Relaxed structures from a DFT study of an adlayer of tmeda on Al-terminated Ni2Al3(10-11)

They can include metastable forms and reference structures, such as a clean host or a free molecule. Learned potentials proposed many of the starting structures, and made any amorphous part.

A slab (Al96C36H96N12Ni48), relaxed in rev-vdW-DF2 with the first 80 atoms held:
288
Lattice="14.4624 0 0 -5.5086 13.3723 0 0 0 30" pbc="T T F"
Al 3.022 0.398 6
Al 11.372 2.069 6
Al 5.26 3.741 6
Al -0.852 5.412 6
Al 7.498 7.084 6
Al 1.386 8.755 6
Al 9.737 10.427 6
Al 3.625 12.099 6
Al 5.679 1.039 6.107
Al 8.526 1.554 6.054
Al -0.432 2.711 6.107
Al 2.414 3.226 6.054
Al 7.918 4.382 6.107
Al 10.764 4.897 6.054
Al 1.806 6.054 6.107
Al 4.652 6.569 6.054
Al 10.156 7.725 6.107
Al -1.46 8.24 6.054
Al 4.044 9.397 6.107
Al 6.891 9.912 6.054
Al -2.068 11.068 6.107
Al 0.779 11.583 6.054
Al 6.283 12.74 6.107
Al -5.333 13.255 6.054
Ni 1.365 1.507 7.418
Ni 9.716 3.178 7.418
Ni 3.604 4.85 7.418
Ni -2.508 6.521 7.418
Ni 5.842 8.193 7.418
Ni -0.27 9.864 7.418
Ni 8.081 11.536 7.418
Ni 1.969 13.207 7.418
Ni 10.133 0.478 7.528
Ni 4.022 2.149 7.528
Ni 12.372 3.821 7.528
Ni 6.26 5.492 7.528
Ni 0.148 7.164 7.528
Ni 8.498 8.835 7.528
Ni 2.386 10.507 7.528
Ni -3.725 12.178 7.528
Al 5.819 0.945 8.839
Al -0.292 2.617 8.839
Al 8.058 4.288 8.839
Al 1.946 5.96 8.839
Al 10.296 7.631 8.839
Al 4.184 9.303 8.839
Al -1.928 10.974 8.839
Al 6.423 12.646 8.839
Al 2.973 0.43 8.892
Al 8.477 1.587 8.946
Al 11.324 2.102 8.892
Al 2.365 3.258 8.946
Al 5.212 3.773 8.892
Al 10.716 4.929 8.946
Al -0.9 5.445 8.892
Al 4.604 6.601 8.946
Al 7.45 7.116 8.892
Al -1.508 8.273 8.946
Al 1.338 8.788 8.892
Al 6.843 9.944 8.946
Al 9.689 10.459 8.892
Al 0.73 11.616 8.946
Al 3.577 12.131 8.892
Al -5.381 13.287 8.946
Ni 10.275 0.383 10.257
Ni 4.163 2.054 10.257
Ni 12.514 3.726 10.257
Ni 6.402 5.397 10.257
Ni 0.29 7.069 10.257
Ni 8.64 8.74 10.257
Ni 2.529 10.412 10.257
Ni -3.583 12.083 10.257
Ni 12.932 1.025 10.366
Ni 6.82 2.696 10.366
Ni 0.708 4.368 10.366
Ni 9.058 6.04 10.366
Ni 2.946 7.711 10.366
Ni -3.166 9.383 10.366
Ni 5.185 11.054 10.366
Ni -0.927 12.726 10.366
Al 4.726 6.519 11.642
Al -1.38 8.205 11.628
Al 6.962 9.873 11.619
Al 0.841 11.527 11.608
Al -5.267 13.192 11.633
Al 2.913 0.466 11.728
Al 8.616 1.502 11.654
Al 11.282 2.144 11.749
Al -0.314 2.624 11.717
Al 2.512 3.172 11.694
Al 8.033 4.31 11.722
Al 10.85 4.84 11.7
Al -0.951 5.486 11.742
Al 1.907 5.982 11.737
Al 10.279 7.644 11.719
Al 4.157 9.335 11.731
Al 5.755 0.966 11.752
Al 5.173 3.814 11.762
Al 7.416 7.147 11.782
Al 1.31 8.808 11.793
Al 9.65 10.469 11.778
Al -1.973 11.013 11.76
Al 3.531 12.144 11.752
Al 6.367 12.678 11.761
Ni 6.971 2.569 13.142
Ni 13.11 0.87 13.212
Ni 0.869 4.243 13.197
Ni 9.211 5.914 13.231
Ni 3.123 7.597 13.19
Ni -2.955 9.279 13.221
Ni -0.705 12.564 13.25
Ni 1.922 13.273 13.233
Ni 1.322 1.612 13.318
Ni 9.639 3.274 13.315
Ni 3.482 4.872 13.316
Ni -2.643 6.549 13.318
Ni 5.737 8.241 13.271
Ni -0.341 9.917 13.274
Ni 5.42 10.944 13.266
Ni 8.019 11.6 13.265
Al -1.146 8.004 14.342
Al 7.276 9.653 14.322
Al 1.213 11.336 14.305
Al 3.135 0.47 14.37
Al 11.362 2.029 14.402
Al -0.542 2.73 14.443
Al 5.196 3.602 14.44
Al -0.894 5.343 14.394
Al 4.902 6.348 14.401
Al 10.028 7.825 14.436
Al 3.739 12.194 14.428
Al -4.968 13.067 14.362
Al 8.729 1.444 14.469
Al 7.774 4.382 14.479
Al 1.716 6.096 14.505
Al 7.465 7.022 14.492
Al 1.416 8.703 14.524
Al 3.953 9.487 14.478
Al 9.823 10.464 14.474
Al 5.733 1.008 14.567
Al 2.509 3.174 14.723
Al 10.895 4.791 14.7
Al -2.019 11.073 14.651
Al 6.368 12.727 14.677
H 14.013 0.05 16.601
H 0.261 10.227 16.712
H -1.56 8.708 16.8
H 6.168 10.49 16.83
H 7.923 10.894 16.81
H -0.004 11.978 16.808
H 1.923 1.177 16.934
H 0.236 2.936 16.928
H -1.625 5.134 16.892
H -3.237 9.322 16.906
N -1.742 10.814 16.904
N 6.607 12.559 16.894
H 9.727 3.056 17.01
N 2.33 3.237 16.999
H 4.256 4.099 16.97
N 10.751 4.904 16.971
H 8.66 5.241 16.961
H 9.646 6.716 17.044
H 0.744 4.636 17.078
H 3.634 1.592 17.224
H 11.498 2.944 17.207
C -0.304 11.007 17.248
C 6.942 11.16 17.234
H -3.599 11.763 17.191
H 4.546 12.202 17.193
C 13.196 0.111 17.348
H 10.525 0.542 17.298
H 12.804 1.137 17.27
H 7.064 1.591 17.299
H -2.52 6.605 17.263
H 5.208 6.998 17.268
C -2.21 9.461 17.279
C 0.958 3.612 17.42
H 2.946 5.207 17.385
C 9.566 5.68 17.41
H -2.169 12.806 17.43
C 2.596 1.863 17.471
C 10.603 3.524 17.482
C 12 5.531 17.497
H 3.797 8.064 17.5
C 3.331 4.191 17.57
C -2.581 11.805 17.607
C 5.321 12.892 17.563
H 0.504 8.484 17.943
H 7.708 0.093 18.016
C 4.654 7.595 18.015
H 7.353 7.847 17.962
C 7.228 1.058 18.251
H 6.958 11.027 18.327
H 7.357 3.669 18.383
H -2.158 9.331 18.37
H 0.859 3.532 18.515
H 9.489 5.661 18.508
H 2.418 1.777 18.558
H 10.455 3.522 18.575
N 5.521 8.619 18.561
H 6.22 0.852 18.687
C 0.102 11.046 18.722
H 1.183 11.337 18.726
H -2.612 11.598 18.694
H 8.822 12.215 18.673
H 5.431 12.781 18.654
C 8.35 13.21 18.698
H 0.234 0.573 18.789
H 4.253 6.905 18.79
C 6.858 8.157 18.904
C 3.734 3.972 19.029
C -2.083 5.279 18.956
C 0.719 8.715 18.997
N 8.086 1.85 19.11
H 4.23 2.993 19.124
H 12.561 4.202 19.102
H -1.092 5.778 19.105
H 10.925 7.555 19.087
H 1.808 8.933 19.079
H 3.99 9.949 19.057
H 1.814 5.795 19.245
H -0.434 11.858 19.242
H 11.947 1.63 19.309
H 4.523 4.727 19.26
H 7.432 9.022 19.279
C 7.542 3.177 19.353
H 6.485 6.097 19.438
C 4.845 9.447 19.543
N -0.102 9.816 19.486
H 0.504 7.814 19.591
H 6.59 3.162 19.924
H 8.273 3.786 19.91
H 8.082 6.705 19.925
C 6.997 6.973 19.872
H 5.526 10.233 19.909
N 7.49 13.264 19.879
H 9.244 0.341 19.962
N 2.648 4.015 20.008
N 11.423 5.708 19.977
C 11.3 7.157 20.04
C 12.539 1.246 20.151
C 2.129 5.361 20.205
C 8.563 1.148 20.294
H 13.389 1.948 20.332
H -2.191 7.657 20.264
H 4.465 8.88 20.421
H 1.458 13.104 20.598
H 2.882 6.045 20.659
H 10.579 7.431 20.825
H 8.473 11.669 20.832
H 9.182 1.853 20.876
H 1.25 5.325 20.867
C 0.155 10.049 20.899
H 11.894 1.245 21.043
C 8.18 12.711 21.035
H 3.388 2.385 21.102
H 1.207 10.364 21.098
C 7.524 0.468 21.199
H 11.815 4.065 21.227
N 6.454 7.18 21.214
C 3.047 3.417 21.271
C 11.785 5.164 21.276
H -0.515 10.834 21.28
H -5.362 13.284 21.297
H 5.967 5.147 21.431
H 7.051 9.196 21.416
H -0.034 9.126 21.467
H -1.68 5.521 21.629
H -0.548 13.361 21.651
N 6.545 1.357 21.82
H 3.873 3.972 21.773
C 7.147 8.234 21.936
H 7.511 12.72 21.908
H 2.187 3.394 21.958
H 11.035 5.459 22.024
C 6.506 5.939 21.97
H 2.571 13.252 21.974
H 7.554 5.587 22.133
H 8.236 8.014 22.06
H 7.904 2.889 22.324
C 5.468 0.588 22.423
C 7.149 2.248 22.798
H 4.731 1.266 22.877
H 6.707 8.346 22.937
H 6.036 6.076 22.956
H 6.377 2.901 23.229
H 0.321 13.264 23.217
H 7.639 1.691 23.632

A slab (Al96C42H112N14Ni48), relaxed in rev-vdW-DF2 with the first 80 atoms held:
312
Lattice="14.4624 0 0 -5.5086 13.3723 0 0 0 30" pbc="T T F"
Al 3.022 0.398 6
Al 11.372 2.069 6
Al 5.26 3.741 6
Al -0.852 5.412 6
Al 7.498 7.084 6
Al 1.386 8.755 6
Al 9.737 10.427 6
Al 3.625 12.099 6
Al 5.679 1.039 6.107
Al 8.526 1.554 6.054
Al -0.432 2.711 6.107
Al 2.414 3.226 6.054
Al 7.918 4.382 6.107
Al 10.764 4.897 6.054
Al 1.806 6.054 6.107
Al 4.652 6.569 6.054
Al 10.156 7.725 6.107
Al -1.46 8.24 6.054
Al 4.044 9.397 6.107
Al 6.891 9.912 6.054
Al -2.068 11.068 6.107
Al 0.779 11.583 6.054
Al 6.283 12.74 6.107
Al -5.333 13.255 6.054
Ni 1.365 1.507 7.418
Ni 9.716 3.178 7.418
Ni 3.604 4.85 7.418
Ni -2.508 6.521 7.418
Ni 5.842 8.193 7.418
Ni -0.27 9.864 7.418
Ni 8.081 11.536 7.418
Ni 1.969 13.207 7.418
Ni 10.133 0.478 7.528
Ni 4.022 2.149 7.528
Ni 12.372 3.821 7.528
Ni 6.26 5.492 7.528
Ni 0.148 7.164 7.528
Ni 8.498 8.835 7.528
Ni 2.386 10.507 7.528
Ni -3.725 12.178 7.528
Al 5.819 0.945 8.839
Al -0.292 2.617 8.839
Al 8.058 4.288 8.839
Al 1.946 5.96 8.839
Al 10.296 7.631 8.839
Al 4.184 9.303 8.839
Al -1.928 10.974 8.839
Al 6.423 12.646 8.839
Al 2.973 0.43 8.892
Al 8.477 1.587 8.946
Al 11.324 2.102 8.892
Al 2.365 3.258 8.946
Al 5.212 3.773 8.892
Al 10.716 4.929 8.946
Al -0.9 5.445 8.892
Al 4.604 6.601 8.946
Al 7.45 7.116 8.892
Al -1.508 8.273 8.946
Al 1.338 8.788 8.892
Al 6.843 9.944 8.946
Al 9.689 10.459 8.892
Al 0.73 11.616 8.946
Al 3.577 12.131 8.892
Al -5.381 13.287 8.946
Ni 10.275 0.383 10.257
Ni 4.163 2.054 10.257
Ni 12.514 3.726 10.257
Ni 6.402 5.397 10.257
Ni 0.29 7.069 10.257
Ni 8.64 8.74 10.257
Ni 2.529 10.412 10.257
Ni -3.583 12.083 10.257
Ni 12.932 1.025 10.366
Ni 6.82 2.696 10.366
Ni 0.708 4.368 10.366
Ni 9.058 6.04 10.366
Ni 2.946 7.711 10.366
Ni -3.166 9.383 10.366
Ni 5.185 11.054 10.366
Ni -0.927 12.726 10.366
Al 8.611 1.495 11.646
Al 10.847 4.85 11.649
Al -1.388 8.197 11.629
Al 6.96 9.863 11.617
Al 0.849 11.526 11.638
Al -5.266 13.212 11.622
Al 2.921 0.462 11.742
Al -0.33 2.636 11.742
Al 2.502 3.167 11.697
Al 5.162 3.812 11.74
Al 8.021 4.313 11.725
Al 1.92 5.973 11.723
Al 4.734 6.517 11.657
Al 10.26 7.666 11.741
Al 4.154 9.335 11.731
Al 9.639 10.484 11.738
Al 3.529 12.146 11.748
Al 5.761 0.97 11.751
Al 11.29 2.141 11.759
Al -0.936 5.474 11.77
Al 7.42 7.141 11.791
Al 1.296 8.813 11.773
Al -1.975 11.007 11.758
Al 6.37 12.679 11.758
Ni 13.118 0.863 13.241
Ni 6.995 2.572 13.169
Ni 0.871 4.248 13.221
Ni 9.218 5.914 13.194
Ni 3.121 7.607 13.184
Ni 5.412 10.933 13.247
Ni 8.013 11.59 13.249
Ni -0.731 12.587 13.233
Ni 1.908 13.262 13.239
Ni 1.318 1.617 13.304
Ni 9.628 3.232 13.256
Ni 3.486 4.882 13.328
Ni -2.608 6.566 13.266
Ni 5.75 8.224 13.274
Ni -2.943 9.262 13.259
Ni -0.354 9.934 13.288
Al 7.249 9.654 14.328
Al -4.926 13.034 14.317
Al 3.131 0.495 14.391
Al 11.364 2.014 14.44
Al 5.236 3.656 14.394
Al -1.114 7.995 14.355
Al 9.782 10.404 14.398
Al 1.103 11.406 14.408
Al 3.7 12.135 14.418
Al 8.758 1.403 14.463
Al -0.512 2.712 14.503
Al 7.852 4.38 14.518
Al 10.985 4.719 14.459
Al -0.882 5.348 14.468
Al 1.697 6.139 14.463
Al 4.876 6.383 14.455
Al 7.488 7.006 14.526
Al 10.077 7.75 14.509
Al 1.432 8.776 14.474
Al 4 9.448 14.493
Al 5.721 1.033 14.562
Al -2.068 11.113 14.645
Al 2.53 3.167 14.722
Al 6.357 12.698 14.66
H 8.658 12.56 16.691
H -2.619 8.92 16.818
H 7.357 10.534 16.833
H 5.562 10.644 16.807
N 6.574 12.505 16.832
H -0.786 12.668 16.828
H 1.321 1.455 16.945
H 4.535 3.376 16.873
H -4.107 10.775 16.93
N -2.011 10.944 16.907
H 13.395 0.764 16.955
N 2.437 3.236 16.993
H 0.366 3.68 17.041
H -0.851 9.175 16.986
H 1.43 5.1 17.141
H -3.5 12.435 17.108
H 4.497 12.869 17.067
H 11.027 0.936 17.212
H 3.078 1.231 17.158
H 1.798 8.644 17.235
C 6.483 11.081 17.223
C -1.841 9.527 17.311
C 7.877 13.08 17.277
H 7.321 1.239 17.413
H 3.72 4.858 17.381
H -1.807 6.347 17.359
H 2.631 10.867 17.438
H 0.014 11.21 17.432
C -3.328 11.392 17.405
C 2.215 1.848 17.45
C 3.731 3.766 17.526
C 1.303 4.06 17.48
C -0.921 11.792 17.493
C 5.448 13.242 17.469
H 8.955 2.94 17.748
H 2.754 7.28 17.835
C 2.385 8.285 18.097
N 3.499 9.181 18.321
H 9.071 9.629 18.278
H 6.463 10.976 18.322
H 10.668 5.318 18.378
C -1.351 6.379 18.362
H -0.659 7.234 18.403
H -1.949 9.418 18.403
C 3.082 10.573 18.403
C 7.438 0.895 18.456
H 2.069 1.818 18.545
H 12.777 2.08 18.532
H -0.753 5.447 18.477
H -3.38 11.27 18.498
H 1.801 13.173 18.465
H 1.247 4.014 18.58
H 7.854 8.381 18.618
H 3.963 11.206 18.575
H 5.495 13.117 18.557
C 9.062 2.644 18.807
C 8.261 12.933 18.753
H -5.121 13.224 18.82
N 8.753 1.234 18.942
C 4.139 3.37 18.944
C -1.155 12.353 18.898
H -2.031 13.021 18.872
H 6.61 1.354 19.049
H 4.282 2.277 18.983
H 9.583 8.097 19.015
H 1.688 8.19 18.966
C 8.77 8.857 19
H 10.108 2.82 19.099
H 5.155 3.809 19.102
H 4.765 7.734 19.108
H 8.211 11.874 19.055
H -0.285 13.007 19.128
H 2.37 10.774 19.225
C 11.192 5.355 19.349
H 2.811 5.683 19.347
H 8.409 3.303 19.416
N -2.387 6.512 19.372
C 4.405 8.745 19.378
H 5.291 9.402 19.359
H 0.15 10.054 19.412
C 13.137 1.768 19.524
H 11.736 4.398 19.487
H -0.262 2.091 19.622
N 12.984 0.333 19.712
N 3.233 3.734 20.036
N -1.383 11.391 19.978
H 3.669 12.885 20.029
H 10.439 5.432 20.147
H 8.011 5.467 20.071
C 9.12 0.604 20.2
C 3.19 5.175 20.244
H -4.394 10.881 20.222
H 12.554 2.312 20.281
N 8.508 9.476 20.3
C -0.188 10.623 20.29
H 10.144 0.926 20.453
H 4.193 5.594 20.482
H 6.412 6.11 20.538
H 0.048 5.91 20.603
H -1.449 7.904 20.59
H 0.657 11.266 20.628
C -1.878 6.889 20.684
H 6.935 8.196 20.739
H 2.883 8.122 20.784
C 3.84 8.67 20.807
C 7.297 5.543 20.904
H 9.402 7.097 20.922
C 9.714 10.064 20.866
H 5.45 10.81 20.895
H -2.781 12.636 20.942
H 10.556 9.345 20.969
H 3.619 1.968 21.113
H 2.516 5.411 21.08
H -0.411 9.906 21.095
C 7.818 13.317 21.07
H 7.197 0.351 21.159
H 0.653 3.802 21.238
H 6.965 4.524 21.156
C 7.843 8.569 21.239
C -1.856 12.083 21.168
H 7.659 12.236 21.199
H -0.071 0.171 21.323
C 3.642 3.059 21.262
C -0.781 6.021 21.322
C 8.19 0.763 21.411
H -2.736 6.981 21.37
H 4.532 8.054 21.435
N 3.586 9.967 21.437
H 9.928 2.838 21.487
H 4.671 3.343 21.577
H -1.107 12.81 21.564
N -1.192 4.681 21.733
C 8.691 7.365 21.719
H 12.686 0.486 21.784
C 4.814 10.667 21.78
N 7.987 2.12 21.907
H 9.49 10.486 21.859
H -2.073 11.354 21.962
H 2.95 3.313 22.078
C -0.029 3.887 22.097
N 7.947 6.15 22.057
H 7.508 9.166 22.103
H 8.599 0.107 22.224
H -0.365 6.59 22.196
H 4.573 11.66 22.188
C 9.226 2.759 22.328
H 1.803 9.321 22.343
H -0.342 2.873 22.388
H 11.379 5.211 22.516
H 5.409 10.114 22.546
H 9.29 7.649 22.602
C 2.748 9.814 22.616
H 6.087 1.649 22.671
H 9.015 3.78 22.679
C 12.305 4.706 22.821
H 6.161 7.005 22.917
C 7.033 2.1 23.005
H 0.536 4.33 22.953
H 2.516 10.802 23.04
H 12.046 3.675 23.104
H 9.73 2.193 23.15
C 7.02 6.34 23.162
H 6.831 3.124 23.351
H 3.239 9.204 23.411
H 6.601 5.368 23.464
H -1.758 5.223 23.726
H 7.407 1.511 23.876
H 7.552 6.77 24.024

A slab (Al96C42H112N14Ni48), relaxed in rev-vdW-DF2 with the first 80 atoms held:
312
Lattice="14.4624 0 0 -5.5086 13.3723 0 0 0 30" pbc="T T F"
Al 3.022 0.398 6
Al 11.372 2.069 6
Al 5.26 3.741 6
Al -0.852 5.412 6
Al 7.498 7.084 6
Al 1.386 8.755 6
Al 9.737 10.427 6
Al 3.625 12.099 6
Al 5.679 1.039 6.107
Al 8.526 1.554 6.054
Al -0.432 2.711 6.107
Al 2.414 3.226 6.054
Al 7.918 4.382 6.107
Al 10.764 4.897 6.054
Al 1.806 6.054 6.107
Al 4.652 6.569 6.054
Al 10.156 7.725 6.107
Al -1.46 8.24 6.054
Al 4.044 9.397 6.107
Al 6.891 9.912 6.054
Al -2.068 11.068 6.107
Al 0.779 11.583 6.054
Al 6.283 12.74 6.107
Al -5.333 13.255 6.054
Ni 1.365 1.507 7.418
Ni 9.716 3.178 7.418
Ni 3.604 4.85 7.418
Ni -2.508 6.521 7.418
Ni 5.842 8.193 7.418
Ni -0.27 9.864 7.418
Ni 8.081 11.536 7.418
Ni 1.969 13.207 7.418
Ni 10.133 0.478 7.528
Ni 4.022 2.149 7.528
Ni 12.372 3.821 7.528
Ni 6.26 5.492 7.528
Ni 0.148 7.164 7.528
Ni 8.498 8.835 7.528
Ni 2.386 10.507 7.528
Ni -3.725 12.178 7.528
Al 5.819 0.945 8.839
Al -0.292 2.617 8.839
Al 8.058 4.288 8.839
Al 1.946 5.96 8.839
Al 10.296 7.631 8.839
Al 4.184 9.303 8.839
Al -1.928 10.974 8.839
Al 6.423 12.646 8.839
Al 2.973 0.43 8.892
Al 8.477 1.587 8.946
Al 11.324 2.102 8.892
Al 2.365 3.258 8.946
Al 5.212 3.773 8.892
Al 10.716 4.929 8.946
Al -0.9 5.445 8.892
Al 4.604 6.601 8.946
Al 7.45 7.116 8.892
Al -1.508 8.273 8.946
Al 1.338 8.788 8.892
Al 6.843 9.944 8.946
Al 9.689 10.459 8.892
Al 0.73 11.616 8.946
Al 3.577 12.131 8.892
Al -5.381 13.287 8.946
Ni 10.275 0.383 10.257
Ni 4.163 2.054 10.257
Ni 12.514 3.726 10.257
Ni 6.402 5.397 10.257
Ni 0.29 7.069 10.257
Ni 8.64 8.74 10.257
Ni 2.529 10.412 10.257
Ni -3.583 12.083 10.257
Ni 12.932 1.025 10.366
Ni 6.82 2.696 10.366
Ni 0.708 4.368 10.366
Ni 9.058 6.04 10.366
Ni 2.946 7.711 10.366
Ni -3.166 9.383 10.366
Ni 5.185 11.054 10.366
Ni -0.927 12.726 10.366
Al -1.39 8.199 11.625
Al 6.957 9.864 11.621
Al 0.846 11.523 11.637
Al -5.257 13.204 11.635
Al 2.924 0.463 11.749
Al 5.757 0.965 11.749
Al 8.613 1.5 11.654
Al 11.276 2.148 11.732
Al -0.318 2.631 11.723
Al 2.51 3.17 11.692
Al 8.033 4.31 11.723
Al 10.85 4.844 11.696
Al -0.949 5.484 11.739
Al 1.911 5.982 11.733
Al 4.728 6.515 11.651
Al 10.264 7.653 11.739
Al 4.155 9.335 11.728
Al 9.636 10.48 11.739
Al 3.527 12.147 11.748
Al 5.17 3.814 11.753
Al 7.418 7.14 11.786
Al 1.3 8.811 11.782
Al -1.976 11.011 11.76
Al 6.369 12.678 11.753
Ni 6.974 2.566 13.144
Ni 13.115 0.868 13.206
Ni 0.879 4.244 13.197
Ni 9.215 5.91 13.235
Ni 3.119 7.608 13.189
Ni -2.95 9.271 13.232
Ni -0.728 12.575 13.248
Ni 1.906 13.264 13.24
Ni 1.319 1.611 13.317
Ni 9.638 3.268 13.309
Ni 3.485 4.882 13.316
Ni -2.638 6.54 13.314
Ni 5.742 8.235 13.262
Ni -0.353 9.925 13.289
Ni 5.415 10.946 13.261
Ni 8.011 11.599 13.256
Al -1.131 7.987 14.334
Al 7.247 9.662 14.337
Al 3.109 0.453 14.408
Al 11.362 2.02 14.368
Al 5.214 3.633 14.419
Al -0.888 5.333 14.384
Al 4.884 6.375 14.435
Al 9.792 10.438 14.394
Al 1.128 11.383 14.4
Al 3.706 12.164 14.417
Al -4.981 13.066 14.373
Al 8.73 1.432 14.467
Al -0.531 2.728 14.453
Al 7.792 4.38 14.484
Al 1.703 6.119 14.493
Al 7.473 7.025 14.505
Al 10.055 7.796 14.481
Al 1.42 8.745 14.495
Al 3.983 9.47 14.479
Al 5.71 1.025 14.565
Al 2.532 3.163 14.712
Al 10.909 4.774 14.693
Al -2.055 11.082 14.654
Al 6.356 12.724 14.66
H 13.07 1.083 16.638
H -2.707 8.834 16.733
H -1.555 5.178 16.809
H 4.357 4.097 16.89
H -0.929 8.99 16.948
N -2.018 10.812 16.945
H 7.903 10.956 16.882
H -0.694 12.466 16.925
N 6.574 12.612 16.891
H 9.917 2.925 16.976
H 0.321 3.011 16.989
N 2.416 3.294 17
H 0.844 4.71 17.045
N 10.844 4.817 16.964
H 6.156 10.543 16.972
H -4.121 10.71 16.969
H 1.992 1.237 17.085
H 11.702 2.899 17.114
H 8.738 5.026 17.054
H 9.642 6.558 17.101
H 4.527 12.189 17.113
H 10.436 0.554 17.18
H 3.079 5.278 17.158
H -3.463 12.342 17.213
H 8.594 13.128 17.176
C 13.116 0.224 17.337
H 3.716 1.647 17.29
H -2.515 6.569 17.306
C -1.909 9.373 17.274
H 2.043 9.418 17.281
C 6.935 11.24 17.323
C 10.786 3.417 17.434
C 1.058 3.702 17.433
H 6.805 2.667 17.488
C 3.434 4.281 17.47
C 9.636 5.518 17.463
C 12.077 5.489 17.471
H 0.01 10.939 17.477
C -3.321 11.282 17.467
C 5.255 12.923 17.485
C 2.69 1.95 17.551
C -0.884 11.576 17.558
H 7.583 1.095 17.782
H 3.235 8.23 17.838
H 2.252 11.73 17.944
C 2.612 9.079 18.163
C 7.104 1.956 18.277
H -2.033 9.214 18.358
H 6.986 11.197 18.423
H 10.667 3.379 18.531
H 0.984 3.684 18.533
H 6.987 8.625 18.477
H 2.547 1.939 18.648
H 9.608 5.484 18.563
N 3.453 10.16 18.637
H -3.369 11.113 18.555
H 5.314 12.841 18.584
C 12.989 0.813 18.741
H 12.015 1.316 18.836
H 6.168 1.591 18.767
H 13.76 1.621 18.81
C 3.841 4.247 18.941
C -1.921 5.172 18.892
H 1.905 6.099 18.877
H 6.668 6.931 18.923
H 8.352 7.538 18.857
H 1.883 8.703 18.92
C 2.705 11.378 18.89
H 12.766 4.096 18.967
H 7.179 4.49 18.997
H 4.662 5.002 19.047
H -0.941 5.697 19.018
C -1.084 12.102 18.985
H -1.856 12.889 18.961
C 7.308 7.802 19.133
H 9.253 12.191 19.104
N 8.036 2.598 19.185
H 4.302 3.273 19.172
H 11.07 7.41 19.245
H 3.382 12.154 19.269
H -0.136 12.619 19.269
H 4.857 8.839 19.394
H 9.216 0.927 19.497
H -0.052 9.684 19.494
H 1.905 11.263 19.646
C 4.354 9.764 19.713
C 7.491 3.795 19.794
H 5.144 10.531 19.799
N 2.787 4.487 19.925
C 2.308 5.861 19.872
N 7.612 13.265 19.872
N 11.63 5.513 19.984
N -1.499 11.134 20.004
C 8.975 12.772 19.992
H 0.755 0.233 20.107
C 8.702 1.69 20.107
H 3.119 6.592 20.096
C 11.505 6.953 20.145
H 7.718 10.166 20.096
H -1.971 7.438 20.338
H 8.268 4.284 20.402
C -0.455 10.194 20.379
H 6.616 3.605 20.454
N 7.188 8.192 20.534
H 6.88 0.666 20.642
H 9.49 2.263 20.631
H 1.502 6.003 20.609
H 9.097 9.173 20.657
C 8.004 9.367 20.794
H 0.39 10.692 20.904
H 9.06 12.114 20.869
H -2.817 12.498 20.916
H 11.662 0.879 21.025
H 10.839 7.176 20.991
H 2.739 9.059 20.973
C 12.713 0.56 21.102
C 7.821 0.96 21.137
H 12.11 3.799 21.102
H 6.853 6.231 21.118
H -0.874 9.432 21.054
C 3.738 9.509 21.099
C 12.073 4.893 21.224
H 8.559 6.722 21.244
C -2 11.814 21.189
H 13.337 1.459 21.321
H 3.581 3.112 21.305
C 3.261 4.165 21.262
H 8.312 0.007 21.446
C 7.51 7.068 21.41
H -1.375 5.238 21.537
H 5.508 11.477 21.519
H 4.124 4.799 21.572
H 4.364 8.754 21.633
H -1.21 12.407 21.706
H 7.844 9.743 21.814
N 3.58 10.714 21.923
H -2.389 11.075 21.905
H 2.45 4.313 21.991
H 11.366 5.129 22.032
H 7.295 13.24 21.951
H 5.438 1.292 22.262
N 7.478 1.781 22.303
C 4.862 11.234 22.373
H 1.743 10.086 22.729
H 9.477 2.286 22.752
H 6.53 4.595 22.757
C 7.293 7.38 22.899
C 6.284 1.286 22.967
H 9.045 5.106 22.955
H 6.28 7.802 23.021
H 5.406 10.505 23.022
H 4.703 12.156 22.953
C 2.726 10.443 23.069
C 8.585 1.866 23.241
H 8.008 8.151 23.231
H 6.402 0.247 23.355
H 5.418 5.699 23.634
H 8.861 0.869 23.66
C 6.411 5.227 23.664
H 3.159 9.671 23.749
H 2.577 11.365 23.652
H 6.03 1.938 23.816
N 7.431 6.252 23.816
C 8.769 5.69 23.862
H 9.506 6.498 23.988
H 8.318 2.527 24.077
H 6.442 4.555 24.537
H 8.852 5.012 24.727
